Computed values

adsorbed OH on clean TiN(100), non-dissociative adsorption, θ = 0.86 nm⁻²
functional: vdW-DF2
remark: the same calculation in r2SCAN+rVV10 missed its lab check
adsorption energy (negative if bound): -3.96 eV

MgCp2 adsorbed on amorphous InGaZnO4 with 6.9 OH per nm², non-dissociative adsorption, θ = 0.86 nm⁻²
functional: rev-vdW-DF2//r²SCAN+rVV10
remark: not checked against measurements; partly dissociated, with a bond stretched by over 18%; one small patch, and a learned potential made the glass; the surface is metastable, as it has a lower form; a bond of the surface opens
adsorption energy (negative if bound): -1.80 eV

Si2H6 on Si(100)-(2×1) with each dimer atom capped by a single F, non-dissociative adsorption, θ = 0.85 nm⁻²
functional: RPBE-D3//r²SCAN+rVV10
remark: not checked against measurements; at best metastable, as a reacted form is lower in r2SCAN+rVV10
adsorption energy (negative if bound): -0.20 eV

O2 adsorbed on Rh(111) precovered with 1.9 (Cp) per nm², 1.57 nm² cell
functional: RPBE//rev-vdW-DF2
remark: the same calculation in rev-vdW-DF2 missed its lab check on clean surfaces
adsorption energy (negative if bound): -1.02 eV

clean beta-phase Ga2O3(010) substrate after SiCl4 adsorption, non-dissociative adsorption, θ = 0.73 nm⁻²
functional: RPA+rSE@PBEsol//r²SCAN+rVV10
remark: not checked against measurements; the surface is metastable, as it has a lower form; at best metastable, as a reacted form is lower in r2SCAN+rVV10
adsorption energy (negative if bound): -2.07 eV

NH3* on N-precovered Ru(0001), 5.9 N nm⁻², simulation cell of 1.02 nm² in the surface plane
functional: rev-vdW-DF2
remark: this method missed its lab check on clean surfaces
adsorption energy (negative if bound): -1.55 eV
change in adsorption energy from the clean surface (positive if weaker): -0.36 eV

Si(nPr)Cl3 adsorbed on amorphous SiO2 with 2.1 OSiMe3 and 2.1 OH per nm², non-dissociative adsorption, θ = 0.69 nm⁻²
functional: rev-vdW-DF2//r²SCAN+rVV10
remark: not checked against measurements; distant slab atoms move, so it may depend on the cell's size; one small patch, and a learned potential made the glass; the surface is metastable, as it has a lower form
adsorption energy (negative if bound): -0.59 eV

HCl adsorbed on fluorinated MgO(111), with 13.1 bridging F per nm², non-dissociative adsorption, θ = 1.09 nm⁻²
functional: ωB97M-V//r²SCAN+rVV10
remark: not checked against measurements
adsorption energy (negative if bound): -0.12 eV